{"compound": "aqueous [Ga(NH3)3(OH)(H2O)2]²⁺", "system": "octahedral, singlet", "method": "ωB97M-V/SMD//B3LYP-D4 with no outer waters", "lowest Wiberg bond order from Ga to ammonia": 0.43, "highest Wiberg bond order from Ga to ammonia": 0.44, "bond order between gallium and coordinated OH⁻ from Wiberg analysis": 0.65, "Ga–O(H2O) WBI": 0.30}